A two-dimensional structure of WPI (P6₃mc, #186) (3 layers) was studied in r2SCAN+rVV10, where its electronic DOS in a window of about ±0.2 eV centered on the Fermi energy equals 0.378 states/eV per atom. SnZrS₂Se₂ (Pm, #6) was studied in r2SCAN+rVV10, where its electronic DOS in a window of about ±0.2 eV centered on the Fermi energy equals 0.105 states/eV per atom. Within DFT-PBEsol, a (001) slab of monteponite (CdO) (7.2 Å film) is found to have an electronic DOS in a window of about ±0.2 eV centered on the Fermi energy of 0.078 states/eV per atom. The (0001) surface of HfNi3 (P63/mmc) (12.9 Å film) was studied in RPBE (remark: doubtful), where its electronic DOS in a window of about ±0.2 eV centered on the Fermi energy equals 0.361 states/eV per atom. Within DFT-PBEsol, AgLi₂ (R3m, #160) is found to have an electronic DOS in a window of about ±0.2 eV centered on the Fermi energy of 0.367 states/eV per atom and an average vF of 8.740 10⁵ m/s. The (010) surface of PtNiSi2 (Pmc21) (11.5 Å film) was studied in DFT-r2SCAN, where its electronic DOS in a window of about ±0.2 eV centered on the Fermi energy equals 0.481 states/eV per atom. Within DFT-PBE, a (10-11) film of Mg (about 11 Å thick) is found to have an electronic DOS in a window of about ±0.2 eV centered on the Fermi energy of 0.437 states/eV per atom. the (11-20) AlBaSi surface (P-6m2, #187) (10.7 Å film) was studied in DFT (LDA), where its electronic DOS in a window of about ±0.2 eV centered on the Fermi energy equals 0.642 states/eV per atom. A thin (11-20)-oriented layer of TaN (about 10 Å thick) was studied in SCAN, where its electronic DOS in a window of about ±0.2 eV centered on the Fermi energy equals 0.402 states/eV per atom. the (110) MoPAs surface (Cmc2₁, #36) (12.4 Å film) was studied in DFT-r2SCAN, where its electronic DOS in a window of about ±0.2 eV centered on the Fermi energy equals 0.463 states/eV per atom. Within DFT-PBEsol, Sn₂CuCoNb₂ (P3m1, #156) is found to have an electronic DOS in a window of about ±0.2 eV centered on the Fermi energy of 0.793 states/eV per atom. the (010) Mn₃As₂ surface (C2/m, #12) (3.5 Å film) was studied in DFT-r2SCAN, where its electronic DOS in a window of about ±0.2 eV centered on the Fermi energy equals 0.692 states/eV per atom, its DOS spin polarization near EF equals -35.01 % and its maximum site-projected spin moment equals 3.513 μB. Within DFT-PBEsol, the (001) surface of C54 TiSi2 (Fddd) (10.7 Å film) is found to have an electronic DOS in a window of about ±0.2 eV centered on the Fermi energy of 0.575 states/eV per atom. Within DFT-PBEsol, a (010) film of FeTe2 (about 9 Å thick) is found to have an electronic DOS in a window of about ±0.2 eV centered on the Fermi energy of 0.975 states/eV per atom, a DOS spin polarization near EF of -43.56 % and a maximum site-projected spin moment of 1.405 μB. AgCo (P6₃/mmc, #194) was studied in DFT-PBEsol, where its electronic DOS in a window of about ±0.2 eV centered on the Fermi energy equals 1.172 states/eV per atom, its average vF equals 2.962 10⁵ m/s, its DOS spin polarization near EF equals -74.67 %, its isotropic shear modulus μ (Hill approximation) equals 56.48 GPa, its Young's modulus (Voigt–Reuss–Hill average) equals 151.3 GPa and its second-order elastic constant C11 equals 270.3 GPa. Within DFT-PBE, the (11-20) AlB2-type ZrB₂ surface (P6/mmm, #191) (4.7 Å film) (remark: doubtful: the k-mesh, or the interpolation on it, may be too coarse) is found to have an electronic DOS in a window of about ±0.2 eV centered on the Fermi energy of 0.353 states/eV per atom. Within PW91, the (10-10) MoWSi₂ surface (P-3m1, #164) (8.1 Å film) is found to have an electronic DOS in a window of about ±0.2 eV centered on the Fermi energy of 0.658 states/eV per atom. the (111) Rh surface (Fm-3m, #225) (6.5 Å film) was studied in PBE+SOC, where its electronic DOS in a window of about ±0.2 eV centered on the Fermi energy equals 1.659 states/eV per atom. TiHfS₂Se₂ (P2/m, #10) was studied in PBE+D3(BJ) (remark: doubtful), where its electronic DOS in a window of about ±0.2 eV centered on the Fermi energy equals 0.150 states/eV per atom. Within DFT-PBEsol, the (010) MoWO₅ surface (Amm2, #38) (3.7 Å film) is found to have an electronic DOS in a window of about ±0.2 eV centered on the Fermi energy of 0.345 states/eV per atom. Within WC, a thin (001)-oriented layer of Cu₄Ni (about 11 Å thick ({311} on the underlying cubic axes), with Al for the outermost Cu) is found to have an electronic DOS in a window of about ±0.2 eV centered on the Fermi energy of 0.443 states/eV per atom. The (11-20) surface of Nb2C (P-3m1) (7.8 Å film) was studied in DFT-PBEsol, where its electronic DOS in a window of about ±0.2 eV centered on the Fermi energy equals 0.615 states/eV per atom. the (11-20) Mo₃NbTa surface (R3m, #160) (9.1 Å film) was studied in DFT-PBE, where its electronic DOS in a window of about ±0.2 eV centered on the Fermi energy equals 0.772 states/eV per atom. Within PW91, NbTiGe₄ (F222, #22) is found to have an electronic DOS in a window of about ±0.2 eV centered on the Fermi energy of 0.333 states/eV per atom. Within DFT-PBE, the (100) SnCuNi₂ surface (Ama2, #40) (8.5 Å film) is found to have an electronic DOS in a window of about ±0.2 eV centered on the Fermi energy of 0.746 states/eV per atom. The (100) surface of RuCS (Pmn21) (5.7 Å film) was studied in DFT-PBE (remark: doubtful), where its electronic DOS in a window of about ±0.2 eV centered on the Fermi energy equals 0.273 states/eV per atom. the (010) WTaN₂ surface (Cm, #8) (4.5 Å film) was studied in DFT-PBEsol, where its electronic DOS in a window of about ±0.2 eV centered on the Fermi energy equals 0.307 states/eV per atom. Within DFT-PBEsol, the (10-10) NbSiC₂ surface (P6₃mc, #186) (8.3 Å film) is found to have an electronic DOS in a window of about ±0.2 eV centered on the Fermi energy of 0.332 states/eV per atom. Within DFT-PBEsol, the (111) L12 Cu₃Au surface (Pm-3m, #221) (8.6 Å film) (remark: doubtful) is found to have an electronic DOS in a window of about ±0.2 eV centered on the Fermi energy of 0.185 states/eV per atom. Within DFT-PBE, a two-dimensional structure of WNbSe₄ (Pmmn, #59) (1 layer) is found to have an electronic DOS in a window of about ±0.2 eV centered on the Fermi energy of 0.581 states/eV per atom. Within r2SCAN+rVV10, the (010) WNbGe₂Si₂ surface (Cm, #8) (4.9 Å film) is found to have an electronic DOS in a window of about ±0.2 eV centered on the Fermi energy of 0.486 states/eV per atom. Within RPBE, the (010) TiGeSi surface (Fdd2, #43) (4.3 Å film) is found to have an electronic DOS in a window of about ±0.2 eV centered on the Fermi energy of 0.725 states/eV per atom.